Calculated properties

When a neutral molybdenum vacancy (V$_{Mo}$) in Mo$_{3}$Cr in Pm$\bar{3}$n, No. 223 (32-atom simulation cell) is calculated with DFT-r2SCAN, the density of states within about 0.4 eV of the Fermi level is 0.752 states/eV per atom. We ran optB88-vdW on Pt$_{3}$NiAl$_{2}$ in C2/m, No. 12 and found that its density of states within about 0.4 eV of the Fermi level is 0.419 states/eV per atom. When arsenic on the sulfur site (As$_{S}$) (next to 1 Mg and 3 Mn) in Mg$_{2}$CrMn$_{3}$S$_{8}$ in R$\bar{3}$m, No. 166 (sublattice concentration 1/16) is calculated with DFT-HSE06, the density of states within about 0.4 eV of the Fermi level is 0.221 states/eV per atom, the spin polarisation near the Fermi level is 99.95 %, the net spin moment of the cell is 29 μB and the largest spin moment on one atom is 4.189 μB. When a neutral Al vacancy (12-fold site) in Ti2CoAl2 in I4mm (25-atom cell) is calculated with DFT-HSE06, the density of states within about 0.4 eV of the Fermi level is 0.555 states/eV per atom. When Zn substituting for Al in ScW2Al4 in I4/mmm (1 in 16) is calculated with DFT-PBEsol, the density of states within about 0.4 eV of the Fermi level is 0.457 states/eV per atom. When a neutral germanium vacancy (V$_{Ge}$) (next to 2 Ge, 4 Ir and 2 Ni) in IrNiGe$_{2}$ in Pmc2$_{1}$, No. 26 (32-atom simulation cell) is calculated with DFT-PBEsol, the density of states within about 0.4 eV of the Fermi level is 0.398 states/eV per atom. We ran DFT-HSE06 on magnesium on the hafnium site (Mg$_{Hf}$) in 1T-HfTe$_{2}$ (Mg doping level: 25%) and found that its density of states within about 0.4 eV of the Fermi level is 0.400 states/eV per atom. We ran DFT (LDA) on a neutral In-on-Ag antisite (11-fold site) in Ni4Ag3In3 in P-3m1 (30-atom cell) and found that its density of states within about 0.4 eV of the Fermi level is 0.585 states/eV per atom. We ran DFT-PBEsol on neutral interstitial carbon (C$_{i}$) in Cr$_{8}$Co in I4/mmm, No. 139 (27-atom simulation cell) and found that its density of states within about 0.4 eV of the Fermi level is 1.038 states/eV per atom, its spin polarisation near the Fermi level is 0.73 % and its largest spin moment on one atom is 1.019 μB. When neutral antisite aluminum on the iron sublattice (Al$_{Fe}$) in FeAl$_{2}$B$_{2}$ in P4/mbm, No. 127 (40-atom simulation cell) is calculated with DFT-r2SCAN, the density of states within about 0.4 eV of the Fermi level is 0.271 states/eV per atom, the spin polarisation near the Fermi level is -3.98 %, the net spin moment of the cell is 3.963 μB and the largest spin moment on one atom is 0.995 μB. We ran vdW-DF on a neutral Ir-on-Sc antisite (next to 4 Al, 4 Ir and 6 Sc) in Sc4IrAl3 in Pmmm (32-atom cell) and found that its density of states within about 0.4 eV of the Fermi level is 0.477 states/eV per atom. We ran DFT-PBEsol on calcium on the gold site (Ca$_{Au}$) in L12 AuCu$_{3}$ in Pm$\bar{3}$m, No. 221 (sublattice concentration 1/8) and found that its density of states within about 0.4 eV of the Fermi level is 0.308 states/eV per atom. We ran DFT-HSE06 on Nb$_{9}$Pd$_{25}$Ge$_{2}$ in Cm, No. 8 (dopants on nearby sites) and found that its density of states within about 0.4 eV of the Fermi level is 0.438 states/eV per atom. When Al$_{4}$Ti$_{3}$C$_{6}$ in R$\bar{3}$m, No. 166 is calculated with DFT-r2SCAN, the density of states within about 0.4 eV of the Fermi level is 0.155 states/eV per atom. We ran HLE17 on MoTaAs3 in C2/m and found that its density of states within about 0.4 eV of the Fermi level is 0.503 states/eV per atom. When zinc on the niobium site (Zn$_{Nb}$) (6-fold site) in Nb$_{3}$Si$_{2}$ in P4/mbm, No. 127 (sublattice concentration 1/18) is calculated with DFT-HSE06, the density of states within about 0.4 eV of the Fermi level is 0.380 states/eV per atom. When V substituting for Ni in L12 Ni3Fe in Pm-3m (1 in 24) is calculated with DFT-PBEsol (remark: doubtful), the density of states within about 0.4 eV of the Fermi level is 0.903 states/eV per atom, the spin polarisation near the Fermi level is -53.81 %, the net spin moment of the cell is 34.62 μB and the largest spin moment on one atom is 2.853 μB. We ran DFT-r2SCAN on carbon on the nitrogen site (C$_{N}$) (site 1 of 7) in Hf$_{3}$Ti$_{4}$N$_{7}$ in I4mm, No. 107 (C doping level: 7.14%) and found that its density of states within about 0.4 eV of the Fermi level is 0.367 states/eV per atom. We ran DFT-PBEsol on La$_{2}$Pt$_{4}$Zn$_{3}$Al in P$\bar{4}$m2, No. 115 and found that its density of states within about 0.4 eV of the Fermi level is 0.548 states/eV per atom. We ran BEEF-vdW on germanium on the tin site (Ge$_{Sn}$) (site 1 of 3) in Ba$_{2}$CuZn$_{3}$Sn$_{4}$ in C222, No. 21 (sublattice concentration 1/12) and found that its density of states within about 0.4 eV of the Fermi level is 0.340 states/eV per atom. We ran N12 on Ni$_{3}$Au$_{2}$CuSn$_{6}$ in P$\bar{3}$1m, No. 162 and found that its density of states within about 0.4 eV of the Fermi level is 0.438 states/eV per atom. We ran DFT-PBEsol on Al substituting for Sn in Zr5SnGe2 in Fmmm (1 in 4) and found that its density of states within about 0.4 eV of the Fermi level is 0.968 states/eV per atom. We ran optB86b-vdW on In$_{3}$GaPSb$_{3}$ in R3m, No. 160 and found that its density of states within about 0.4 eV of the Fermi level is 0.070 states/eV per atom. We ran DFT-r2SCAN on ZrIr$_{2}$ in I4$_{1}$/amd, No. 141 and found that its density of states within about 0.4 eV of the Fermi level is 0.581 states/eV per atom.